Simulation summary

At the PBEsol level, Ta₆CAs₅ (Amm2, No. 38) shows a cell volume per atom of 16.9 Å³/atom.
According to rev-vdW-DF2, GeSeTe (P1, No. 1) has an enthalpy of formation of -0.06 eV/atom.
According to HSE06, CsAuS (Cmcm, No. 63) has a calculated VBM–CBM gap of 2.79 eV.
According to EAM (force field), CoPdFe (Imm2, No. 44) (remark: without LO-TO splitting) has a highest optical phonon frequency at Γ of 240 cm^-1.
According to r²SCAN, MgCdHg₂Se₄ (P1̄, No. 2) ((010) biaxial strain, ε = +2.4%) has a calculated E_g (direct) of 1.635 eV.
When SiO2 (alpha, P3121) is measured, the formation enthalpy is -910.94 kJ/mol (298 K). At the rVV10 level, silica (C2/m, No. 12) (remark: doubtful: it includes the strain energy of another functional's geometry) shows an enthalpy of formation of -2.83 eV/atom.
According to MACE-MPA-0 (machine-learned potential), Sr4ZnSi3 (Pmm2) has an enthalpy of formation of -0.39 eV/atom.
According to HSE06, Ba₂ScAgO₄ (P4/mmm, No. 123) has a bulk elastic modulus of 89 GPa.